Simulation summary

Task: estimate the r2SCAN+rVV10 result for NbGeB (Cmcm).
Answer: D_calc 7.82 g/cc, crystal binding energy relative to isolated atoms 6.18 eV atom⁻¹ and density of states at the Fermi energy 0.153 per eV per atom

Q: What does r2SCAN meta-GGA give for K2Cu9S6 (Pmm2)?
A: The D_calc is 4.54 g/cc, the crystal binding energy relative to isolated atoms is 3.68 eV atom⁻¹ and the density of states at the Fermi energy is 0.209 per eV per atom.

Q: What does r2SCAN+rVV10 give for PrBiOSe2 (P4/nmm)?
A: The D_calc is 7.07 g/cc and the decomposition energy ΔEd (compound minus competing phases) is 10 meV per atom.

Q: What does r2SCAN meta-GGA give for Sr(NH2)2 (I41/amd)?
A: The D_calc is 2.41 g/cc, the decomposition energy ΔEd (compound minus competing phases) is -99 meV per atom and the crystal binding energy relative to isolated atoms is 3.60 eV atom⁻¹.
Experimentally, it has a density of 2.45 g/cm³ (anatase type, pycnometry).

Task: estimate the r2SCAN meta-GGA result for rock-salt NbC.
Answer: D_calc 7.74 g/cc, decomposition energy ΔEd (compound minus competing phases) 5 meV per atom, crystal binding energy relative to isolated atoms 7.66 eV atom⁻¹ and density of states at the Fermi energy 0.35 per eV per atom
Experiment gives it a density of 7.78 g/cm³ (theoretical density) and a cohesive energy of 1570 kJ/mol (B1).

Task: estimate the r2SCAN meta-GGA result for Zn3S2Cl2 (C2).
Answer: D_calc 3.57 g/cc and crystal binding energy relative to isolated atoms 2.94 eV atom⁻¹

Task: estimate the r2SCAN meta-GGA result for Pd2BiTe (P-6m2).
Answer: D_calc 10.28 g/cc, decomposition energy ΔEd (compound minus competing phases) -1 meV per atom, crystal binding energy relative to isolated atoms 3.54 eV atom⁻¹ and density of states at the Fermi energy 0.47 per eV per atom

Task: estimate the optB86b-vdW result for delafossite AgInO2.
Answer: D_calc 7.09 g/cc and decomposition energy ΔEd (compound minus competing phases) -24 meV per atom

Task: estimate the r2SCAN meta-GGA result for TbNi2As2 (Pnma).
Answer: D_calc 8.43 g/cc, decomposition energy ΔEd (compound minus competing phases) 23 meV per atom and density of states at the Fermi energy 0.52 per eV per atom

Q: What does r2SCAN meta-GGA give for CaCu2 (Imma)?
A: The D_calc is 5.10 g/cc, the decomposition energy ΔEd (compound minus competing phases) is 19 meV per atom, the crystal binding energy relative to isolated atoms is 3.38 eV atom⁻¹ and the density of states at the Fermi energy is 0.37 per eV per atom.

Q: What does r2SCAN meta-GGA give for KBiO3 (R-3)?
A: The D_calc is 5.75 g/cc, the decomposition energy ΔEd (compound minus competing phases) is -56 meV per atom and the crystal binding energy relative to isolated atoms is 3.62 eV atom⁻¹.

Task: estimate the r2SCAN meta-GGA result for RbAcMo2O8 (I-4m2).
Answer: D_calc 4.77 g/cc, decomposition energy ΔEd (compound minus competing phases) 53 meV per atom and crystal binding energy relative to isolated atoms 5.77 eV atom⁻¹

Q: What does r2SCAN meta-GGA give for AgNbSe3 (Cmcm)?
A: The D_calc is 6.78 g/cc, the decomposition energy ΔEd (compound minus competing phases) is 33 meV per atom, the crystal binding energy relative to isolated atoms is 4.02 eV atom⁻¹ and the density of states at the Fermi energy is 0.05 per eV per atom.

Q: What does r2SCAN meta-GGA give for Ba2Pd2Zn (C2/c)?
A: The D_calc is 6.95 g/cc, the decomposition energy ΔEd (compound minus competing phases) is 31 meV per atom, the crystal binding energy relative to isolated atoms is 3.28 eV atom⁻¹ and the density of states at the Fermi energy is 0.61 per eV per atom.

Q: What does r2SCAN meta-GGA give for KMnO4 (I-42m)?
A: The D_calc is 2.48 g/cc and the crystal binding energy relative to isolated atoms is 4.12 eV atom⁻¹.
Measurements on KMnO4 (Pnma) find a density of 2.7 g/cm³ (given as specific gravity) and a cohesive energy of 2203.8 kJ/mol (298 K).

Task: estimate the r2SCAN meta-GGA result for SrTi2Al20 (Fd-3m).
Answer: D_calc 3.04 g/cc, decomposition energy ΔEd (compound minus competing phases) 16 meV per atom, crystal binding energy relative to isolated atoms 3.80 eV atom⁻¹ and density of states at the Fermi energy 0.30 per eV per atom

Q: What does r2SCAN meta-GGA give for LaIr3 (R-3m)?
A: The D_calc is 16.02 g/cc, the decomposition energy ΔEd (compound minus competing phases) is 4 meV per atom, the crystal binding energy relative to isolated atoms is 6.91 eV atom⁻¹ and the density of states at the Fermi energy is 0.81 per eV per atom.

Q: What does r2SCAN+rVV10 give for Hf6SiBr12 (R-3)?
A: The D_calc is 6.80 g/cc and the crystal binding energy relative to isolated atoms is 4.59 eV atom⁻¹.

Task: estimate the r2SCAN meta-GGA result for LiMg3 (P4/mmm).
Answer: D_calc 1.58 g/cc, decomposition energy ΔEd (compound minus competing phases) 1 meV per atom, crystal binding energy relative to isolated atoms 1.72 eV atom⁻¹ and density of states at the Fermi energy 0.30 per eV per atom

Task: estimate the r2SCAN+rVV10 result for BaScSb (I4/mmm).
Answer: D_calc 5.16 g/cc, decomposition energy ΔEd (compound minus competing phases) 53 meV per atom, crystal binding energy relative to isolated atoms 4.07 eV atom⁻¹ and density of states at the Fermi energy 0.64 per eV per atom

Q: What does DFT (PBE) give for La3Tl5 (Cmcm)?
A: The D_calc is 9.72 g/cc, the decomposition energy ΔEd (compound minus competing phases) is -38 meV per atom, the crystal binding energy relative to isolated atoms is 3.26 eV atom⁻¹ and the density of states at the Fermi energy is 0.74 per eV per atom.

Q: What does r2SCAN+rVV10 give for LuRh (Pm-3m)?
A: The D_calc is 12.63 g/cc, the crystal binding energy relative to isolated atoms is 6.23 eV atom⁻¹ and the density of states at the Fermi energy is 0.31 per eV per atom.

Task: estimate the r2SCAN meta-GGA result for Gd2O2Se (P-3m1).
Answer: D_calc 7.83 g/cc, decomposition energy ΔEd (compound minus competing phases) -105 meV per atom and crystal binding energy relative to isolated atoms 6.59 eV atom⁻¹

Q: What does DFT (PBE) give for LiOs (P-6m2)?
A: The D_calc is 11.85 g/cc, the decomposition energy ΔEd (compound minus competing phases) is 173 meV per atom, the crystal binding energy relative to isolated atoms is 4.84 eV atom⁻¹ and the density of states at the Fermi energy is 0.59 per eV per atom.

Task: estimate the r2SCAN meta-GGA result for ZrBeBi (Cmcm).
Answer: D_calc 7.80 g/cc, decomposition energy ΔEd (compound minus competing phases) 39 meV per atom, crystal binding energy relative to isolated atoms 4.26 eV atom⁻¹ and density of states at the Fermi energy 0.36 per eV per atom

Q: What does r2SCAN+rVV10 give for Ca2YF7 (C2)?
A: The D_calc is 4.15 g/cc, the decomposition energy ΔEd (compound minus competing phases) is 34 meV per atom and the crystal binding energy relative to isolated atoms is 5.86 eV atom⁻¹.

Task: estimate the r2SCAN meta-GGA result for Ba3Al5 (P63/mmc).
Answer: D_calc 3.87 g/cc, decomposition energy ΔEd (compound minus competing phases) 4 meV per atom, crystal binding energy relative to isolated atoms 3.30 eV atom⁻¹ and density of states at the Fermi energy 0.42 per eV per atom

Task: estimate the vdW-DF3-opt2 result for Th3O2N2F2 (P-3m1).
Answer: D_calc 9.39 g/cc and decomposition energy ΔEd (compound minus competing phases) 116 meV per atom

Task: estimate the r2SCAN meta-GGA result for Au3P2 (P6/mmm).
Answer: D_calc 8.10 g/cc, decomposition energy ΔEd (compound minus competing phases) 410 meV per atom, crystal binding energy relative to isolated atoms 3.13 eV atom⁻¹ and density of states at the Fermi energy 0.29 per eV per atom

Task: estimate the r2SCAN meta-GGA result for Cs6LaSc(AsO4)4 (P2/m).
Answer: D_calc 4.78 g/cc and decomposition energy ΔEd (compound minus competing phases) 10 meV per atom

Q: What does r2SCAN meta-GGA give for Ho2Ni2In (Cmmm)?
A: The D_calc is 9.40 g/cc, the decomposition energy ΔEd (compound minus competing phases) is -36 meV per atom and the density of states at the Fermi energy is 0.51 per eV per atom.

Task: estimate the r2SCAN meta-GGA result for RbCoO2 (I-42d).
Answer: D_calc 4.61 g/cc, decomposition energy ΔEd (compound minus competing phases) 12 meV per atom and crystal binding energy relative to isolated atoms 4.22 eV atom⁻¹
In the lab, RbCoO2 (orthorhombic, Pbca) shows a density of 4.46 g/cm³ (powder, directly measured, not X-ray density).